Calculated properties

the gas-phase dissociative ionization e⁻ + SnCl2(NHMe2) → SnCl(NHMe2)⁺ + Cl + 2 e⁻ was studied in B2GP-PLYP-D3(BJ)//ωB97X-D3(BJ) (remark: not checked against measurements), where its 0 K thermochemical threshold energy equals 10.08 eV. The reaction Si-CH3 + HF → Si-F + CH4 of one molecule with one Si-CH3 bond in porous organosilicate glass (SiCOH) with a CH3:Si ratio of 2:3 (Si27C18O45H54 model) (at one 1.84 Å bond picked for a low product, with the attacked Si bonded to 3 O and 1 C, and the leaving C to 3 H and 1 Si at angles of 109°, 111° and 113° to the bond) was studied in transition-state theory on r²SCAN+rVV10 (remark: not checked against measurements; the glass is a bond-switching model; may be several orders of magnitude too high; no tunnelling or back reaction), where its log10 of the rate constant in s⁻¹ from the pre-reaction complex at 25 °C equals -13.1 and its log10 of the reaction rate per bond in s⁻¹ at 25 °C, in equilibrium with the gas at 1 bar equals -17.5.